First-principles data

YAl$_{3}$N$_{4}$ in Cm, no. 8, K at the Al position ($\mathrm{K_{Al}}$), ordered compound, not a random alloy, Wyckoff site 2a, 4 × N at d$_{avg}$ = 1.95 Å
functional: r2SCAN
remark: this charge state isn't settled
Bader charge on K for defect charge state q = +4: 0.77 e
Bader charge on K for defect charge state q = +3: 0.76 e
Bader charge on K for defect charge state q = -2: 0.70 e

HfZrO$_{4}$ in P2$_{1}$, no. 4, K interstitial ($\mathrm{K_{i}}$), alloy with an ordered atomic arrangement
functional: r2SCAN
Bader charge on K for defect charge state q = +1: 0.71 e